DFT results

Q: What does hybrid DFT (HSE06) give for NiRh2Ga3 (P4/mmm) (on the lattice of IrRh2Ga3)?
A: The calculated E$_{gap}$ is 0.00 eV.

Task: estimate the r2SCAN+D4 result for CaMgBiCl (R-3m).
Answer: calculated E$_{gap}$ 1.69 eV